Calculated properties

| formula | system | theory | remark | quadrupole coupling C_Q of ⁶⁷Zn [MHz] |
|---|---|---|---|---|
| reduced-density amorphous InGaZnO4 (ρ = 4.75 g cm⁻³) | Zn atom (bonded to 4 O; 2.53 Å from the defect) at interstitial H (charge -1; as a hydroxyl; nearest metals Ga at 2.4 Å, Ga at 2.5 Å, Zn at 2.5 Å, Zn at 3.2 Å and In at 3.4 Å) | LAK on r2SCAN geometries | such values missed their lab check; a learned potential made the glass; metals trap two of the electrons, and in HSE06 such forms are almost never as stable as charge +1; includes a lasting rearrangement of the glass | 23.8 |